| crystal | space group | system | theory | remark | static dielectric constant | observed |
|---|---|---|---|---|---|---|
| Cd5SeTe4 | I-4, #82 | - | GGA-PBEsol | doubtful | 12.0 | - |
| ZnSc2SnN4 | I-4 | on the lattice of ZnAl2SnN4 | GGA-PBEsol | - | 10.9 | - |
| Zn4InGaO7 | P6_3/mmc, #194 | under biaxial strain of +1.2% in the (0001) plane | GGA-PBEsol | doubtful | 11.5 | - |
| In2Al2P3As | R3m | - | GGA-PBEsol | doubtful | 12.6 | - |
| InGa4AlP6 | P3m1, #156 | - | GGA-PBEsol | doubtful | 12.6 | - |
| CsNaCdS2 | P3m1, #156 | - | GGA-PBEsol | doubtful | 9.9 | - |
| Cs4Pt2S2TeSe | Cm, #8 | pressure: 2 GPa | GGA-PBEsol | doubtful | 9.9 | - |
| wurtzite GaN | P63mc | +3% biaxial strain in the (10-10) plane, other dimensions held | GAM | doubtful | 13.0 | unstrained GaN (2H, P63mc): static permittivity 8.9 |
| NaAlGeO4 | I-4, #82 | - | GGA-PBEsol | - | 6.1 | - |
| calcia | - | +1.6% [110] uniaxial strain | DFT-LDA | - | 15.3 | unstrained CaO (Fm-3m): static permittivity 11.8 (283 K, at 2 MHz) |
| NaLi2BrI2 | I4/mmm, #139 | pressure: 3 GPa | r²SCAN | - | 10.0 | - |
| strontium hexafluorotitanate | R-3m, #166 | -2.25% equibiaxial strain in (0001), other strain components zero | SOGGA | - | 15.0 | - |